First-principles data

Formula  Symmetry  System  Functional  Density of states within about 0.2 eV of the Fermi level [states/eV per atom]
Mg4Ag3  #139  -  HSE06  0.242
B2 YAl  -  (110) slab, 10.1 Å thick layer  r2SCAN+rVV10  0.544
Rh2PdSi2  P4/mbm  (100) surface, 13.8 Å film  PBEsol  0.497
ZrAg5  #12  (110) slab, 11.0 Å thick layer  r²SCAN  0.483